DFT results

According to HSE06, a (11-20)-oriented Mo2Ru3Ni surface (P3m1) (8.1 Å slab) (remark: doubtful: it includes the strain energy of another functional's geometry) has a surface energy of 2.8 J/m².

According to PBEsol, a (10-11)-oriented Mg2ScPd2 surface (P-3m1) (12.7 Å slab) has a surface energy of 1.1 J/m².

At the PET-OMat-S (machine-learned potential) level, a (001)-oriented Ir2Ni surface (I4/mmm) (21.6 Å slab) shows a surface energy of 2.9 J/m².

According to PBEsol, a (110)-oriented ZrNi5Al4 surface (P4/mmm) (8.2 Å slab) has a surface energy of 1.8 J/m².